Au6GeMg5 (space group Cmmm) by r2SCAN → interband part of Im ε(ω) at a photon energy of 0.5 eV 137, interband part of Im ε(ω) at a photon energy of 0.75 eV 89, interband part of Im ε(ω) at a photon energy of 1 eV 63, interband part of Im ε(ω) at a photon energy of 1.25 eV 41, interband part of Im ε(ω) at a photon energy of 1.5 eV 31, interband part of Im ε(ω) at a photon energy of 2 eV 18
ordered LaNi2Sn1.5Ge0.5 (space group P-4m2) by r2SCAN → NN Ni–Ge separation 2.50 angstrom, NN Ni–Sn separation 2.50 angstrom, NN La–Ni separation 3.34 angstrom
Ag2HgSe3SiTe (space group Cm) by r²SCAN+rVV10 shifted to the HSE06 gap → computed absorption onset relative to the band gap 0.17 eV, optical absorption edge at 10 μm⁻¹ (direct transitions only) 2.15 eV, α_dir(589 nm) 9.5 per μm, ideal PCE at 0.5 μm absorber thickness (direct transitions only) 22.7 %
Al5AuTe8 (space group P-42m) by HSE06 → computed lowest direct bandgap 1.60 eV, computed Eg^SOC 1.48 eV, computed lowest direct energy gap with spin–orbit effects 1.55 eV
RhIr2Zn3Ga3 (space group P-62m) by r2SCAN → unscreened Drude plasma frequency ħω_p 5.55 eV, minimum principal-axis bare plasma energy ħω_p,min 3.93 eV, lowest volume plasmon energy Ep 17.87 eV, −ε1/ε2 at 633 nm 0.14, opaque-surface solar absorptance α_sol 38 %, fraction of daylight transmitted by a 10-nm-thick film 32 %
diindium selenide (space group P-3m1) by r²SCAN+rVV10 → unscreened Drude plasma frequency ħω_p 5.10 eV, minimum principal-axis bare plasma energy ħω_p,min 4.80 eV, lowest volume plasmon energy Ep 12.81 eV, opaque-surface solar absorptance α_sol 43 %, fraction of daylight transmitted by a 10-nm-thick film 13 %, hyperbolic spectral bandwidth Δ(ħω) 0.00 eV
thorium disilicide (space group P6/mmm) by r2SCAN → Th-6d N(EF) per eV per Th atom 0.37, Th-5f N(EF) per eV per Th atom 0.33, Si-3p N(EF) per eV per Si atom 0.19
Fe2ScSi2 (space group I4/mmm) by r2SCAN → mean atomic spin moment of iron including its induced spin density 2.44 μB